Ga3AlCa6As8 in P1, #1 was studied in DFT (r2SCAN), where its mean electron mass equals 0.40 m_e.

AlGa2InP4 in P3m1, #156 was studied in hybrid DFT (HSE06), where its computed band gap equals 1.86 eV.

AuK2H in R-3m, #166 was studied in MS1, where its volume equals 30.9 Å³/atom.

Within DFT (PBEsol), Sr4Ba3O7 in Immm, #71 is found to have a lowest optical phonon at the zone centre (negative if imaginary) of 53.30 cm⁻¹, a mean electronic relative permittivity of 4.076 and a long-wavelength refractive index (mean over directions) of 2.019.

Within HSE06+BSE, GaNaO2 in I-42d, #122 (-3% biaxial strain parallel to (100), zero out-of-plane strain) is found to have a refractive index at 589 nm with excitons of 1.852.

Within r²SCAN+SOC, AgCu3YMg in R3m, #160 is found to have a volume of 16.5 Å³/atom.

Ga4AlN4As in R3m was studied in PET-OMAD-S (machine-learned potential), where its shear modulus (Hill average) equals 57.37 GPa, its Young's modulus (Hill average) equals 151.4 GPa, its elastic constant C11 equals 219.5 GPa, its elastic constant C12 equals 89.84 GPa, its elastic constant C13 equals 95.76 GPa and its elastic constant C33 equals 258.9 GPa.

Within SevenNet-l3i5 (machine-learned potential), GeRu2O6 in P-31m, #162 is found to have a volume of 10.1 Å³/atom.